According to r2SCAN on r2SCAN+rVV10 geometries, a surface As atom (bonded to 3 Ga, and to Mg of the adsorbate; 0.2 Å below the adsorbate-free surface's top heavy atom) beside intact adsorbed MgCp2 on bare GaAs (110) substrate (coverage = 0.74/nm2) (remark: partly dissociated, with a bond stretched by over 18%) has an As Bader charge (ground state) of -0.97 e and a Q$_{Bader}$ of As (final state, incl. core-hole charge) of -0.93 e. According to PBEsol on r2SCAN geometries, iron diffusing by the vacancy mechanism in NbN in P$\bar{6}$m2 (Nb-site substitutional–vacancy pair, vacancy also on the Nb site) (remark: the same calculation in r2SCAN missed its lab check) has a diffusion activation energy at constant vacancy concentration of 2.41 eV. At the HSE06 on r2SCAN+rVV10 geometries level, a heterobilayer with GaS on top of polar CuGaP$_2$Se$_6$ (√3×√3/1×1 supercell, twist angle 30°, polar layer strained to match, its polarization pointing toward GaS, which is on its Cu side) (remark: not checked against measurements) shows a VBM relative to the vacuum level above, at Γ of the folded supercell Brillouin zone of -5.860 eV, a proportion of the valence-band-edge state localised in layer 1 from the bottom of 100 %, a proportion of the valence-band-edge state localised in layer 2 from the bottom of 0.00 %, a lowest conduction band energy (at Γ of the folded supercell zone) minus the top vacuum energy of -3.875 eV, a fraction of the CBM state localized on layer 1 from the bottom of 92 % and a fraction of the CBM state localized on layer 2 from the bottom of 8 %. According to r2SCAN molecular dynamics, one impact of a neutral 5 eV Cl atom on (2×1)-reconstructed silicon (100) surface with one bromine atom bonded to each dimer atom (vertical incidence, aimed 0.1 Å from the highest Si, line passing 0.77 Å from an Br at z = +2.1 Å and 0.10 Å from an Si at z = 0 (z up from the top), slab 0 K) (remark: one trajectory, not a mean) has a total kinetic energy of the atoms remaining at the end of the 486 fs trajectory of 1.68 eV, a potential energy change at the end of the simulation (486 fs) of 1.52 eV and an energy dissipated by the damping representing the surrounding solid by the end of the 486 fs run of 0.56 eV. At the GGA-PBEsol level, the band of the antisymmetric N-C stretch of CH2 bonded to C and N (mixed with the rock of CH3 bonded to C; 3 modes per cell) at the reacting site after the step O-H* + Hf(NEt2)4 → O-Hf(NEt2)3* + HNEt2 on hydroxylated α-cristobalite SiO$_2$(101) (single silanols, 4.9 OH/nm²) (computational cell 1.6 nm² in area) (remark: such values missed their lab check in r2SCAN+rVV10; the product may have lower forms) shows a harmonic freq. (intensity-weighted avg.) of 1137 cm⁻¹. According to GGA-PBEsol, F migration along the N-terminated Rh(111)/TiN(111) coincidence interface (coincidence-site match of 16:13 surface cells, θ = 13.9°, TiN strain -0.4%, -0.4%) (remark: the same calculation in r2SCAN missed its lab check; an idealized interface) has an activation enthalpy of diffusion in the [$\bar{1}$01] direction, including any defect formation enthalpy of 2.23 eV and an activation enthalpy of diffusion in the [1$\bar{2}$1] direction, including any defect formation enthalpy of 2.23 eV. At the r²SCAN level, Mn at the Rh(111)/Ti(0001) coincidence interface (one solute atom per 1.00 nm², with Ti strained 1.6% and 1.6% to fit a 16:13 surface-cell match at 13.9° rotation) (remark: this method missed its lab check; an idealized interface, with no sites tried inside the Ti; the conductor would break within itself first) shows a change in ideal work of separation per segregant atom, Rice-Wang thermodynamic model, segregant on the Ti fracture surface (negative if embrittling) of 1.31 eV and a Δ(2γ_int), solute on the Ti fracture surface of 0.21 J m⁻². At the HSE06 on r2SCAN geometries level, an H atom (neighbours Zn at 1.68 Å (which has 3 O), Zn at 1.69 Å (3 O); nearest O at 2.70 and 2.91 Å) at an O vacancy holding two H (charge +2; as one H on metal and a hydroxyl; the missing O was bonded to 4 Zn; nearest metals Zn at 1.8 Å, Zn at 1.9 Å, Zn at 2.1 Å, Zn at 2.4 Å and Zn at 3.4 Å) in amorphous Ga-Zn oxide (Ga:Zn = 1:2) (remark: such values missed their lab check, which had only other elements; a learned potential made the glass) shows an electric quadrupole coupling constant C_Q of the ²H nucleus of 0.052 MHz and a quadrupole asymmetry parameter η of 0.72. At the harmonic transition-state theory on optB88-vdW//rev-vdW-DF2 level, the reaction MoHCp(CO)3* → MoH(CO)3* + (Cp)* on Mo(110) precovered with 11.4 O per nm² (slab area 1.75 × 10⁻¹⁴ cm² per cell) (remark: the same calculation in rev-vdW-DF2 missed its lab check on clean surfaces' barriers; a bond is so stretched that an adsorbate may be little more than its pieces; it may split as it lands; the layer has a lower arrangement that the search missed; the barrier may be far too high, as the path may not begin at the reactant's lowest pose; the layer rearranges into a higher form than its reference, and a lower one may exist; DFT didn't follow the whole path; may be too fast, as any rise to the separated fragments isn't counted) shows a log10 of the forward rate coefficient in s⁻¹ at 200 °C of -29.7, a log10 of the forward rate coefficient in s⁻¹ at 300 °C of -22.2 and a log10 of the forward rate coefficient in s⁻¹ at 400 °C of -16.9. At the PBEsol ΔSCF on r2SCAN+rVV10 geometries level, a C atom (bonded to H and 2 C; one of 5 alike) of intact adsorbed aniline on TiO$_2$(001) (anatase, hydroxylated, terminal OH at 4.7 nm⁻²) (coverage = 0.78/nm2) (remark: the real surface's full reconstruction is left out) shows a C 1s BE (vs. E$_{vac}$ of the adsorbate-free surface, one-point calibration to experiment) of 289.93 eV. According to HISS, Al on Si's site near the interface of nitrided SiO2 on the polar faces of 4H-SiC (5.8 Å into the 4H-SiC from interface 1 (4H-SiC Si face (0001), SiO$_2$ nitrided)) (remark: one site in one model; shallow levels aren't counted) has a stable charge state q at E$_F$ = E$_V$ (4H-SiC) of 0.00 e and a defect charge state with the Fermi level at the conduction band edge of 4H-SiC of -1 e. According to r2SCAN on r2SCAN+rVV10 geometries, an F atom (bonded to Mo; accepting an H bond from N, accepting an H bond from O; one of 4 alike) of intact adsorbed MoF6 on aminated m-HfO$_2$(001) with 3.8 bridging NH$_2$/nm² and 3.8 bridging OH/nm² (coverage = 0.95/nm2) (remark: the surface is metastable, as it has a lower form; at best metastable, as a reacted form is lower) has a F Bader charge (ground state) of -0.62 e, a Q$_{Bader}$ of F (final state, incl. core-hole charge) of 0.02 e, a Bader electrons gained by the adsorbate upon core-hole creation (overestimates the charge transfer) of 0.31 and a difference between the highest and lowest initial-state F 1s shifts of like atoms of 0.21 eV. According to rev-vdW-DF2, the band of the Al-Cl stretch of Cl bonded to Al and Mo (the higher in wavenumber of 2 such; 2 modes per cell) at the reacting site after the step MoCl4* → MoCl3* + Cl* (earlier: MoCl5 dissociates at its bond to Cl) on uncovered (111) face of aluminum (computational cell 1.1 nm² in area) (remark: the product may have lower forms) has a mean bond length ⟨r⟩ of the stretching bonds of 2.216 Å. At the r2SCAN-D4/SMD//B3LYP-D4 level, Ge(OH)$_3$–SiH$_3$ + H$_3$O⁺(aq) (Ge–Si acid hydrolysis, SiGe cluster model) (1 M etchant, +3 explicit H2O, dissociative route) (remark: this method missed its lab check; probably too high, as the hydronium must stay beside the bond) shows a relative Gibbs energy of the pre-reactive complex (25 °C, separated reactants as zero) of 12.5 kJ/mol, a G(TS1) − G(separated reactants) for Ge–Si scission and H transfer at 25 °C of 208.5 kJ/mol, a Gibbs energy of the reaction intermediate referenced to the infinitely separated reactants (after bond scission, with no group in its place, 25 °C) of 156.1 kJ/mol and a G$_{rel}$ of the product complex (25 °C, reference: infinitely separated reactants) of 21.0 kJ/mol. According to r2SCAN+rVV10, the W_Hf substitutional defect near the interface of amorphous HfO$_2$ on 1L WSe$_2$ (1.8 Å into the amorphous HfO2 from interface 1, at a site bonded to 5 O, Fermi level at the VBM of monolayer WSe2, against bcc W and hcp Hf) (remark: one site in one model; not checked against measurements) has a formation energy for a defect charge of 0 of 5.88 eV. At the HSE06 on r2SCAN geometries level, an O atom (bonded to 1 In, 1 Ga and 2 Zn; 3.08 Å from the defect) at an O vacancy with one H 2.9 Å away (charge -1; as H on metal; the missing O was bonded to 2 In, 1 Ga and 1 Zn; the metals nearest to the vacant site are Ga at 1.6 Å, In at 1.9 Å, Zn at 2.3 Å, In at 2.3 Å and Zn at 3.0 Å) in amorphous In-Ga-Zn-O (In:Ga:Zn = 2:1:1) (remark: such values missed their lab check; a learned potential made the glass; it may ionize in a larger cell; metals trap two of the electrons, and in HSE06 such forms are almost never as stable as charge +1) shows a ¹⁷O QCC (C_Q) of 2.61 MHz. According to r²SCAN, the silicon-silicon pair ($\mathrm{Si_{Y}}$–$\mathrm{Si_{Y}}$) in cubic Y$_2$O$_3$ in Ia$\bar{3}$ (charge +2, on the Y site with 6 O at 2.25 to 2.33 Å, atom: O with 1 Si at 1.66 Å and 2 Y at 2.30 to 2.32 Å, 1.7 Å from the defect) has a net Bader charge on O in the ground state of -1.56 e and a shift in the QTAIM atomic charge of O from its value in the defect-free crystal of -0.09 e. According to transition-state theory on rev-vdW-DF2//r2SCAN+rVV10, the reaction Ge-H* + ZrCp(NMe2)3 → Ge-NMe2* + ZrH(C5H5)(NMe2)2 (ligand's swap with surface hydrogen) on Ge(100)-(2×1), with one H on each dimer atom (1.28 nm² cell) (remark: not checked against measurements; a lower path may exist; the products lie above the transition state) has a log10 of the rate constant in s⁻¹ from the adsorbed state at 100 °C of -0.8, a log10 of the rate constant in s⁻¹ from the adsorbed state at 200 °C of 1.9, a log10 of the rate constant in s⁻¹ from the adsorbed state at 300 °C of 3.6 and a log10 of the rate constant in s⁻¹ from the adsorbed state at 400 °C of 4.8. At the B3LYP-D4/C-PCM level, the third transition state in the aqueous cleavage of the Hf-O bond of HfF3-OSi(OH)3 (a cluster model of a silicate of Hf) by HF (3 further explicit waters, etchant at 1 mol/L, a path on which the metal first binds the new group; at this point: Hf-O breaks) shows a r(Hf–O_leaving) of 2.810 Å and an absolute value of the imaginary frequency of 108 cm⁻¹. At the collision-limit rate theory on PBE0-D3(BJ)//ωB97X-D3(BJ) level, gas-phase ligand exchange between Hf(CH$_3$)$_3$F and Al(CH$_3$)$_3$ to form Hf(CH$_3$)$_4$ and Al(CH$_3$)$_2$F (remark: not checked against measurements; no saddle was found, and the real rate may be far lower) shows an upper limit to log₁₀ k at 100 °C (high-pressure limit, k in cm³ molecule⁻¹ s⁻¹) of -15.3, an upper limit to log₁₀ k at 200 °C (high-pressure limit, k in cm³ molecule⁻¹ s⁻¹) of -14.1, an upper limit to log₁₀ k at 300 °C (high-pressure limit, k in cm³ molecule⁻¹ s⁻¹) of -13.2 and an upper limit to log₁₀ k at 400 °C (high-pressure limit, k in cm³ molecule⁻¹ s⁻¹) of -12.6. At the HISS + transition-state theory with r2SCAN prefactors level, H at an interstitial site in a-Ga$_2$O$_3$ (180-atom cell, configuration 5) (remark: a learned potential made the glass; the activation energy is too high, to judge by measurements) shows an effective activation energy of defect diffusion, charge state +1, 100 to 400 °C of 1.33 eV and a log10 of the pre-exponential factor of the diffusion coefficient in cm²/s, q = +1, from 100 to 400 °C of -1.6. At the r2SCAN ΔSCF on HSE06 geometries level, a Ga atom (bonded to 4 O at 1.77 to 1.94 Å; 2.7 Å from the defect's centre; 0.5 Å into the amorphous InGaZnO4 from the interface) at an O vacancy (charge +2; 0.2 Å into the amorphous InGaZnO4 from the interface) in a stack of a-Al$_2$O$_3$ on a-InGaZnO$_4$ (remark: atoms' shifts narrowly missed their lab check; one small model of the interface; includes a wider rearrangement of the stack; not converged with the cell's size) shows a core-level shift (CLS) of Ga 2p from its mean binding energy inside the pristine (defect-free) amorphous InGaZnO$_4$ of 0.73 eV. According to r2SCAN ΔSCF on r2SCAN+rVV10 geometries, a surface O atom (bonded to 3 Zn, and to Al of the adsorbate; 0.1 Å above the adsorbate-free surface's top heavy atom; O-Zn 1.94 to 2.08 Å, O-adsorbate Al 1.88 Å) beside the adsorbed product of the step AlMe2(OiPr) → AlMe(OiPr)* + Me* on unfunctionalized (10$\bar{1}$0) face of ZnO in the wurtzite structure (coverage = 0.75/nm2) (remark: its lab check passed, but had no case like this; the product may have lower forms) has an O 1s BE (vs. E$_{vac}$ of the adsorbate-free surface, one-point calibration to experiment) of 536.05 eV, a ΔE$_B$(O 1s) relative to the substrate line of 0.58 eV, an O 1s BE shift from the substrate line (initial-state part only) of 0.37 eV and a final-state term of ΔE$_B$(O 1s) relative to the substrate peak of 0.21 eV. At the r²SCAN level, diffusion of interstitial nitrogen in TiC in Fm$\bar{3}$m (stable configuration: substitutional N on the C sublattice plus the ejected C atom) (remark: not checked against measurements; the lowest interstitial has a host atom off its site, which may take a high barrier to reach; in the undisturbed crystal it would dissolve less, bind to vacancies much more strongly and perhaps move faster) shows an E$_m$ (3D diffusion, without ZPE) of 3.04 eV and a zero-point-corrected energy barrier to three-dimensional migration of 3.02 eV.